Computed values

Formula & System & Functional & Remark & Arrhenius activation energy of molecular desorption (250 °C) [eV] & Log10 of the prefactor of molecular desorption in s⁻¹ (250 °C) & Log10 of the rate constant of molecular desorption in s⁻¹ (150 °C) & Log10 of the rate constant of molecular desorption in s⁻¹ (250 °C) & Log10 of the rate constant of molecular desorption in s⁻¹ (350 °C) \\
\hline
uncovered cubic TaN(100) in a distorted form & tetrakis(dimethylamido)hafnium adsorbed on a full inhibitor layer of 3-hexyne (bound by hexyne → C6H9* + ½ H2; 3.2 per nm²), less one molecule per cell,, 1.54 nm² cell & transition-state theory on r2SCAN+rVV10 & not checked against measurements; its electronic state is in doubt; the ideal slab's distortion is peculiar to this cell; with estimated vibrations & 1.00 & 19.1 & 7.2 & 9.5 & 11.0 \\